Simulation summary

Formula, System, Functional, Remark, Net spin on the atom (in its Voronoi cell) [electrons]
monoclinic hafnium oxide, "S(O)–Y(Hf) center, charge 0, spin 1/2, on the O site with 3 Hf at a mean 2.08 Å, about C1 symmetry, nucleus: Hf with 7 O at 2.06 to 2.27 Å and 1 S at 2.76 Å, 2.76 Å from the atom with the most spin", DD-PBE0 on HSE06 geometries, this charge is never the stable one, -0.006